We ran r2SCAN0 on aluminum-site niobium (Nb_Al) in zinc-blende aluminum antimonide (1/16 substitution) and found that its computed width of the largest electronic gap close to E_F is 2.370 eV, its computed HOMO-LUMO gap is 2.370 eV, its total spin magnetic moment of the cell is 2 μB and its maximum site-projected spin moment is 1.511 μB. Measurements on undoped AlSb (sphalerite, F-43m) find a band gap of 1.6 eV (298 K).
When a (110)-oriented N5 Ti2 V2 Zr1 surface in I4/mmm, no. 139 (8.5 Å thick layer) is calculated with TM (remark: doubtful: it includes the strain energy of another functional's geometry), the γ_surf is 1.4 J/m^2.
When F5 Ni1 Rb2 in P4/mmm, no. 123 is calculated with rMS-RPBEl, the maximum site-projected spin moment is 0.889 μB.
We ran HSE06 on a (010)-oriented Ba1 Pb4 Se5 surface in Immm, no. 71 (9.3 Å thick layer) and found that its computed band gap is 1.7 eV.
We ran PBEsol on a neutral vacancy on the tellurium sublattice (V_Te) (next to 6 Te) in Sb1 Te5 in P2/m, no. 10 (cell size N_atoms = 48) and found that its N(E) within ~0.4 eV of E_F is 0.525 states/eV per atom.
When YAgZrS4 in Imma is calculated with SOGGA11-X, the computed width of the largest electronic gap close to E_F is 3.222 eV and the computed HOMO-LUMO gap is 3.222 eV.
We ran PBEsol on a (110)-oriented As2 Si1 Sr1 surface in I4̄2d, no. 122 (7.5 Å thick layer) and found that its ionisation energy is 4.3 eV.
We ran PBEsol on a neutral selenium-on-lead antisite (Se_Pb) (next to 4 S and 2 Se) in ordered PbS₀.₇₅Se₀.₂₅ in Fmm2, no. 42 (relative to the pure elements, supercell of 32 atoms) and found that its formation energy is 2.3 eV.
When ordered Ge₂.₅Si₄.₅C in Pmm2, no. 25 is calculated with vdW-DF-cx, the N(E) within ~0.4 eV of E_F is 0.048 states/eV per atom.
We ran vdW-DF-cx on a neutral vacancy on the lithium sublattice (V_Li) in Ba1 Li3 O12 Ta4 in Im3̄, no. 204 (cell size N_atoms = 40) (remark: doubtful: the average over energy may be far from the value at the Fermi level itself, and can even change the other way) and found that its N(E) within ~0.4 eV of E_F is 0.105 states/eV per atom.
We ran GAM on tin-site silicon (Si_Sn) in Ca3 Pd4 Sn2 in C2/m, no. 12 (1/8 substitution) (remark: doubtful: it includes the strain energy of another functional's geometry) and found that its energy of substitution is 0.2 eV.
We ran HSE06 on Co4 Hf1 Ni4 Zn4 Zr3 in P4̄3m, no. 215 (remark: doubtful: it includes the strain energy of another functional's geometry) and found that its formation enthalpy is -0.2 eV per atom.
When a neutral vacancy on the phosphorus sublattice (v_P) (9-fold site) in Hf1 P4 V6 in P6̄m2, no. 187 (cell size N_atoms = 33) is calculated with HSE12s, the N(E) within ~0.4 eV of E_F is 0.465 states/eV per atom.
We ran PBEsol on Al1 Mn1 Pt1 Rh1 in F4̄3m, no. 216 (remark: without LO-TO splitting) and found that its ω_max(Γ) is 289 cm⁻¹.
We ran r2SCAN on Hf1 O8 Si1 Sn2 in Immm, no. 71 and found that its reciprocal of the direction-averaged inverse hole effective mass is 1.646 m0.
We ran HSE06 on Si substituting for Ge in clinopyroxene CaZnGe2O6 in C2/c (1 in 8) (remark: doubtful: the cell isn't fully relaxed) and found that its computed width of the largest electronic gap close to E_F is 4.700 eV and its computed HOMO-LUMO gap is 4.700 eV.